According to RPBE//r2SCAN+rVV10, a neutral S atom on As's site in InAs(110) clean surface (periodic surface cell, 1.57 nm²) (remark: r2SCAN+rVV10 missed its lab check; may include the trapping of the dopant's carrier) has a ΔE_seg from layer 6 to the surface layer, negative when the atom prefers the surface layer of -0.32 eV, a 6th-to-2nd-layer segregation energy, negative when segregation is favoured of -0.07 eV, a subsurface segregation energy from layer 6 to layer 3, negative if favored of 0.03 eV and a segregation energy from the sixth to the fourth atomic layer, negative if favourable of 0.00 eV. At the HSE06-D3(BJ)//r2SCAN+rVV10 level, a neutral S atom on As's site in clean AlAs(110) (1.36 nm² cell) (remark: r2SCAN+rVV10 missed its lab check; its electronic state is in doubt; may include the trapping of the dopant's carrier) shows a ΔE_seg from layer 6 to the surface layer, negative when the atom prefers the surface layer of -0.91 eV, a 6th-to-2nd-layer segregation energy, negative when segregation is favoured of -0.13 eV, a subsurface segregation energy from layer 6 to layer 3, negative if favored of -0.31 eV and a segregation energy from the sixth to the fourth atomic layer, negative if favourable of -0.25 eV. At the RPBE//r2SCAN+rVV10 level, a neutral Se atom on P's site in GaP(110) clean surface (periodic surface cell, 1.25 nm²) (remark: r2SCAN+rVV10 missed its lab check; may include the trapping of the dopant's carrier) shows a ΔE_seg from layer 6 to the surface layer, negative when the atom prefers the surface layer of -1.02 eV, a 6th-to-2nd-layer segregation energy, negative when segregation is favoured of -0.39 eV, a subsurface segregation energy from layer 6 to layer 3, negative if favored of -0.36 eV and a segregation energy from the sixth to the fourth atomic layer, negative if favourable of -0.24 eV.